Computed values

## amorphous In-Ga oxide (In:Ga = 1:5), O atom (bonded to 1 In and 2 Ga; 3.14 Å from the defect) at an O vacancy with two H 4.0 and 5.8 Å away (charge +2; as one H on metal and a hydroxyl; the missing O was bonded to 3 Ga; the metals nearest to the vacant site are Ga at 2.1 Å, Ga at 2.2 Å, Ga at 2.6 Å, Ga at 2.8 Å and Ga at 3.0 Å)
LAK on r2SCAN geometries results
remark: such values missed their lab check; a learned potential made the glass; includes a lasting rearrangement of the glass
NQCC C_Q for ¹⁷O: 5.09 MHz

## InGaZnO₄ (amorphous, quench rate = 3 K/ps), O atom (bonded to 2 In and 2 Zn; 3.08 Å from the defect) at an O vacancy with one H 3.4 Å away (charge -1; as H on metal; the missing O was bonded to 2 Ga and 2 Zn; the metals nearest to the vacant site are Zn at 1.3 Å, Zn at 1.6 Å, Ga at 2.3 Å, In at 2.8 Å and Ga at 3.2 Å)
LAK on r2SCAN geometries results
remark: such values missed their lab check; a learned potential made the glass; it may ionize in a larger cell; metals trap two of the electrons, and in HSE06 such forms are almost never as stable as charge +1; the sign means little, as η is near 1
NQCC C_Q for ¹⁷O: -2.47 MHz

## a-Ga-Zn-O (cation ratio Ga:Zn = 1:2), O atom (bonded to 1 Ga and 3 Zn; to 1 Ga and 2 Zn without the defect; 3.00 Å from the defect) at interstitial H (charge -1; as H on metal; nearest metals Ga at 1.5 Å, Ga at 2.6 Å, Zn at 2.9 Å, Zn at 3.0 Å and Ga at 3.1 Å)
HSE06 on r2SCAN geometries results
remark: such values missed their lab check; a learned potential made the glass; usually not the lowest form at this charge; includes a lasting rearrangement of the glass
NQCC C_Q for ¹⁷O: -3.13 MHz

## amorphous mixed oxide of indium, gallium and zinc in the atomic proportions 5:1:3, O atom (bonded to 2 In, 1 Ga and 1 Zn; 3.72 Å from the defect) at an O vacancy (charge +2; the missing O was bonded to 2 In and 2 Zn; nearest metals In at 2.3 Å, In at 2.5 Å, Zn at 2.5 Å, Zn at 2.7 Å and Zn at 2.8 Å)
r²SCAN results
remark: such values missed their lab check; a learned potential made the glass; includes a lasting rearrangement of the glass; the sign means little, as η is near 1
NQCC C_Q for ¹⁷O: -1.06 MHz
EFG asymmetry parameter η: 0.95